Within PBEsol, trigonal Co5Pt3Ni6 [P3m1, No. 156] is found to have a ΔEf of 0.06 eV per atom.